Calculated properties

Ta2NbC3 (10-11) surface (P-62m), 5.0 Å thick layer
functional: optB88-vdW
computed band gap: 0.0 eV

SnSi5Ge6 (Cm), neutral silicon vacancy defect (VSi) (site 4 of 5), 36-atom host supercell, chemical potentials taken from the elemental phases
functional: DFT-PBEsol
formation energy: 2.5 eV

Fe3Co2Ni3 (Pm)
functional: EAM (force field)
bulk modulus: 149 GPa

CdI2-type MgCl2, nanosheet, thickness of 4 layers
functional: rSCAN
ionization potential: 8.5 eV

Co, thin film exposing the (111) face, ≈10 Å thick, Co → Pt substitution at the outermost Co sites
functional: DFT-PBEsol
net magnetic moment: 1.1 μB per atom

SbGaSe2Te (R3m), nanosheet, thickness of 2 layers
functional: PBE+D3(BJ)
remark: doubtful
work function: 4.1 eV

Ga2O3 (11-20) surface (R-3), 10.2 Å thick layer
functional: HSE06@PBE
computed band gap: 3.6 eV
experiment: bulk Ga2O3 (β, C2/m): band gap = 4.7 eV

TaWMo (Fmm2), (100) surface, 6.4 Å film
functional: revPBE
computed band gap: 0.0 eV

Mn3In (P-6m2)
functional: PET-OMat-S (machine-learned potential)
volume: 15 Å³ per atom

Ga2AlN3 (Cmc21), neutral nitrogen vacancy defect (VN) (site 2 of 3), calculated in a cell of 24 atoms
functional: DFT-PBEsol
remark: doubtful
net spin moment of the cell: 0.180 μB
largest spin moment on one atom: 0.031 μB

PtNiGeSi (P4mm)
functional: MACE-MPA-0 (machine-learned potential)
bulk modulus: 154 GPa

LaIrSi3 (I4mm), Al substituting for Si (5-fold site), 16.7% Al
functional: DFT-r2SCAN
density of states within about 0.4 eV of the Fermi level: 0.299 states/eV per atom

AgGaSeTe (Cm)
functional: optB88-vdW
density of states within about 0.2 eV of the Fermi level: 0.425 states/eV per atom
mean Fermi velocity: 6.668 10⁵ m/s

LiInTe2 (11-20) surface (P3m1), 6.8 Å thick layer
functional: DFT-PBEsol
surface energy: 0.3 J/m²

TaTi3Si4 (Pmmm), substitutional niobium impurity at the titanium site (NbTi) (site 1 of 3), 1 of 12 replaced
functional: DFT-PBE
substitution energy: 0.5 eV

Zn2PI (R3m)
functional: SevenNet-l3i5+D3(BJ) (machine-learned potential)
volume: 25 Å³ per atom

Nb2WCN2 (P3m1)
functional: DFT-PBE
density of states within about 0.4 eV of the Fermi level: 0.173 states/eV per atom

β-Y2Si2O7 (C2/m), neutral silicon vacancy defect (VSi), calculated in a cell of 33 atoms
functional: DFT-PBE
computed widest gap near the Fermi level: 3.895 eV
computed gap between filled and empty levels: 0.364 eV

thortveitite-type In2Si2O7 (110) surface, 10.5 Å thick layer
functional: DFT-PBE
mean distance to the nearest neighbour: 1.736 Å
distance between the film's outermost nuclei: 9.620 Å
shortest distance between two atoms: 1.629 Å

matlockite-type BaFCl (100) surface, 8.7 Å thick layer
functional: DFT-r2SCAN
surface energy: 0.5 J/m²

Na3AsS4 (001) surface (I-43m), 14.0 Å thick layer
functional: DFT-PBEsol
ionization potential: 5.9 eV

NbW2MoSe8 (Pmm2), neutral selenium-on-tungsten antisite (SeW) (site 2 of 2), calculated in a cell of 24 atoms
functional: PBE+D3(BJ)
density of states within about 0.4 eV of the Fermi level: 0.474 states/eV per atom

In5P3As2 (010) surface (Cm), 4.3 Å thick layer
functional: DFT-PBE
electron affinity: 3.6 eV

BaCaSn2O6 (Fm-3m)
functional: PW91
shear modulus (Hill average): 89.30 GPa
Young's modulus (Hill average): 222.2 GPa
Poisson's ratio (Hill average): 0.244
longitudinal speed of sound in a polycrystal: 6.575 km/s
transverse speed of sound in a polycrystal: 3.826 km/s
elastic Debye temperature: 525.5 K